DFT results

Q: What does r2SCAN+rVV10 give for the reaction Si2H6 → SiH2(SiH3)* + H* (opening one of the surface's Si-O bonds) on dried amorphous SiO₂ surface exposing strained Si sites (free OH density 1.4 nm⁻²) (slab cell with a surface area of 1.45 nm²) (remark: this method missed its lab check on barriers; one patch of a glass that a learned potential made; the slab has a lower form)?
A: The TS energy relative to separated reactants is -0.16 eV.

Task: estimate the ωB97M-V//ωB97X-D3(BJ) result for the gas-phase dissociative electron attachment e⁻ + TeMe(NCO) → Te(NCO) + CH3⁻ (remark: not checked against measurements).
Answer: thermodynamic energy threshold E_thr at 0 K 2.16 eV

Task: estimate the ωB97M-V/SMD//B3LYP-D4 result for TS2 for Si–Ge cleavage in SiH₂F-GeH₃ (SiGe cluster model) by F⁻ in water (3 further explicit waters, etchant at 1 mol/L, associative path; at this point: Si-O forms).
Answer: Si-Ge Wiberg bond order (bond to the leaving group) 0.73, central Si atomic charge (IAO) 1.16 e, IAO partial charge of the leaving germanium atom -0.01 e and Si-O WBO (bond being formed) 0.17

Q: What does r2SCAN+rVV10//PBE0-D3(BJ) give for the gas-phase reaction Hf(CH3)2Cp2 → Hf(CH2)Cp2 + CH4 (remark: not checked against measurements)?
A: The heat of reaction, ΔH, at 298 K is 172.5 kJ/mol.

Task: estimate the rev-vdW-DF2 result for TiP in P63/mmc (remark: not checked against measurements).
Answer: harmonic formation enthalpy at 298 K relative to solid Ti and black P -1.249 eV atom⁻¹

Q: What does a collision-limit estimate on PBE0-D3(BJ) give for the gas-phase reaction ZrF(NMe2)3 → Zr(NMe2)3 + F (remark: not checked against measurements)?
A: The log₁₀ of the upper-bound high-pressure-limit rate coefficient in s⁻¹ at 200 °C is -54.0, the log₁₀ of the upper-bound high-pressure-limit rate coefficient in s⁻¹ at 300 °C is -41.6 and the log₁₀ of the upper-bound high-pressure-limit rate coefficient in s⁻¹ at 400 °C is -32.9.

Q: What does r2SCAN+rVV10//rev-vdW-DF2 give for surface decomposition of HCHO* to CH₂* + O* on the Si termination of TiSi₂(111) in the C54 phase (remark: not checked against measurements)?
A: The energy change of the surface reaction, each species adsorbed on its own is -1.05 eV.

Q: What does harmonic transition-state theory on RPBE//rev-vdW-DF2 give for the reaction Mo((CH3)3CN)(NH3)* → Mo((CH3)3CN)* + NH3* on Mo/N-terminated β-Mo2N(001)?
A: The base-10 logarithm of the forward reaction rate constant in s⁻¹ at 200 °C is 5.9, the base-10 logarithm of the forward reaction rate constant in s⁻¹ at 300 °C is 7.2 and the base-10 logarithm of the forward reaction rate constant in s⁻¹ at 400 °C is 8.1.

Q: What does r²SCAN give for an O atom (bonded to 2 In and 1 Ga; 3.90 Å from the defect) at interstitial H (charge -1; as H on metal; nearest metals In at 1.8 Å, Ga at 1.9 Å, Zn at 3.3 Å, In at 3.4 Å and In at 3.4 Å) in In-Ga-Zn oxide (amorphous, 2:2:1 metal atomic ratio) (remark: such values missed their lab check; a learned potential made the glass; usually not the lowest form at this charge; includes a lasting rearrangement of the glass)?
A: The C_Q(¹⁷O) is 3.39 MHz and the electric-field-gradient (EFG) asymmetry η is 0.78.

Task: estimate the r²SCAN result for silicon-doped o-HfO₂ (Pbcn), dopant content 6.25% of cation sites (in-plane cell vectors of the polar phase's (001) plane scaled by -2% biaxial strain, own orientation of lowest energy, one special quasi-random Hf₃₀Si₂O₆₄ cell) (remark: not checked against measurements).
Answer: min(a_pc, b_pc, c_pc) 4.897 Å, second-longest pseudocubic lattice parameter 5.192 Å and longest pseudocubic axis 5.638 Å

Q: What does r2SCAN+rVV10 on rescaled rev-vdW-DF2 geometries give for inward diffusion of H at the ferromagnetic Co(0001) surface (2.1 × 10¹⁴ H atoms/cm², migration from the most favorable site no deeper than 2.15 Å to the most favorable one 2.15–4.3 Å deep)?
A: The overall activation barrier E_a (not ZPE-corrected) is 0.53 eV.

Task: estimate the harmonic transition-state theory on RPBE//rev-vdW-DF2 result for Al(CH₃)₃F_ads + MoOF₃_ads → Al(CH₃)₂F_ads + MoO(CH₃)F₃_ads over Mo(110) (remark: a pose with a barely broken bond is lower; only an estimate, as no saddle converged; further bonds break past the saddle).
Answer: 300 °C reverse rate constant per site at unit coverages, log10(k/s⁻¹) 3.4